First-principles data

4H-silicon carbide, N-Cl pair (N_C–Cl_C), 4H polytype, charge +1, spin 1/2, on the hexagonal site of C and the hexagonal site of C, about C1 symmetry, nucleus: Cl with 3 Si at 2.21 to 2.43 Å, part of the defect, 2.43 Å from the atom with the most spin by DFT-HSE06 (remark: the isotropic part lacks core polarization; in a test radical the isotropic part was over 25% off the all-electron value) → isotropic ³⁵Cl hyperfine coupling a 49.7 MHz, axial ³⁵Cl hyperfine coupling b (A∥ = a + 2b) 2.00 MHz
monoclinic zirconium dioxide (space group P2_1/c, no. 14), Ta-Cl pair (Ta_Zr–Cl_O), charge -1, spin 1/2, on the O site with 3 Zr at a mean 2.09 Å, about C1 symmetry, nucleus: Cl with 1 Ta at 2.39 Å, 2 Zr at 2.45 to 2.60 Å and 3 O at 2.62 to 2.73 Å, part of the defect, 2.39 Å from the atom with the most spin by DD-PBE0 on HSE06 geometries (remark: this charge is never the stable one; the isotropic part lacks core polarization) → isotropic ³⁵Cl hyperfine coupling a 0.10 MHz, axial ³⁵Cl hyperfine coupling b (A∥ = a + 2b) -0.86 MHz